Q: What does rev-vdW-DF2 give for the band of the bend of CH bonded to two C and Ru (the 6th highest in wavenumber of 6 such; 3 modes per cell) at the reacting site after the step RuCp2 → Ru(C5H5)* + C5H5* on bare Ir(111) (1.0 nm² cell) (remark: not checked against measurements; the product may have lower forms)?
A: The infrared band strength per cell for out-of-plane polarisation is 24 km/mol.

Q: What does r2SCAN+rVV10 give for a Si dangling bond (backed by two Si and one Ge, a centre of the Pb family) near the interface of SiO2 on fully strained Si0.5Ge0.5(001) (a_∥ = a_Si) (0.9 Å into the Si0.5Ge0.5 from interface 1, total charge 0, reaction: Si-H + HF → Si-F + H2) (remark: one path at one site in one model; the products have a lower arrangement; not checked against measurements)?
A: The product-state energy referenced to the isolated neutral passivated defect and gaseous HF is -0.96 eV.

Q: What does HSE06 give for carbon replacing oxygen (C_O) in baddeleyite (O2Zr) (O site type: 3 × Zr at mean 2.09 Å, spin polarization 1 μB at q = +5 and 0 μB at q = +4, metastable minimum used for q = +4) (remark: it has rearranged away from the named sites; one charge is never the lowest (negative U))?
A: The mass-weighted lattice relaxation ΔQ between the +5 and +4 charge states is 2.94 amu^½ Å and the maximum atomic displacement between charge states +5 and +4 is 0.27 Å.

Task: estimate the HSE06 result for a carbon–magnesium defect pair (C_Si–Mg_Si) in 4H-CSi (ground-state configuration in each charge state) (remark: not checked against measurements).
Answer: Ω_rel for q = -1 with E_F at the valence-band maximum -2.5 Å^3, relaxation volume in charge state -1 with the Fermi level at the conduction band minimum -2.8 Å^3, change in formation energy per unit tensile biaxial strain in the (001) plane for charge state -1 with the Fermi level at the valence band maximum 85 meV/%, strain sensitivity of the defect formation energy under [100] uniaxial tensile stress, signed minimum over orientations (q = -1, Fermi level at VBM) 12 meV/% and strain coefficient of the formation energy (tension positive) for uniaxial loading along [100] with free lateral relaxation, most positive over orientations, charge -1, Fermi level at E_V 61 meV/%

Task: estimate the PBE0-D3(BJ)//ωB97X-D3(BJ) result for the reactant complex of the gas-phase ligand exchange WHF5 + AlH3 → WH2F4 + AlH2F (singlet) (remark: not checked against measurements).
Answer: H − H(separated reactants) at 298 K -106.2 kJ mol⁻¹

Q: What does RPBE on r2SCAN+rVV10 geometries give for the Ag(001)/BaTiO3(001)/SrRuO3(001) capacitor, listed top to bottom, with SrO-ended SrRuO3 and tetragonal P4mm BaTiO3, in short circuit (17 cation planes, TiO2-terminated, cubic perovskite SrRuO3 and fcc Ag electrodes strained to the film, abrupt single-domain model, P down after spontaneous switching from P up) (remark: the same calculation in HSE06 missed its lab check; sensitive to spin; carriers spilled into the film in r2SCAN+rVV10, so barriers and fields reflect a pinned band edge, not the interface)?
A: The conduction-band offset from the electrode Fermi level (P away from the interface) is -0.03 eV, the Schottky barrier for electrons Φ_Bn (P toward the contact) is 0.04 eV, the hole Schottky barrier height with polarization pointing away from the interface is 1.95 eV and the hole injection barrier at the electrode to which the polarization points is 1.87 eV.

Q: What does B3LYP-D4/C-PCM give for the first transition state in the aqueous cleavage of the Ge-Ge bond of Ge(GeH3)(OH)F-GeH3 (a cluster model of germanium) by OH⁻ (3 further explicit waters, etchant at 1 mol/L, associative path; at this point: Ge-O forms and H transfer)?
A: The Ge-Ge bond distance (bond to the leaving group) is 2.442 Å, the absolute value of the imaginary frequency is 619 cm^-1, the internuclear distance of the nascent Ge–O bond is 2.312 Å and the ∠(incoming group···central atom–leaving group) is 87 deg.

Task: estimate the r2SCAN ΔSCF on r2SCAN+rVV10 geometries result for a Zn atom (in C2H5Zn; bonded to C, and to 3 Ta of the surface) of reacted ZnEt2 (split into C2H5Zn (on Ta) and C2H5 (on Ta)) on clean Ta(110) surface (adsorption density 0.81 nm⁻²) (remark: its lab check passed, but had no case like this; its calibration, in a metal, may not carry over; other products may be lower).
Answer: Zn 2p3/2 core-level binding energy (CLBE, Fermi-level reference, aligned to one measured peak) 1021.09 eV